Compound & Case & Method & Minimum non-bonding separation of adsorbate H from surface S [Å] & Maximum change in B–H bond length upon adsorption [Å] \\
\hline
B2H6 adsorbate on a substrate-free WS2 monolayer & coverage 0.72 per nm², intact & r2SCAN+rVV10 & 2.95 & 0.003 \\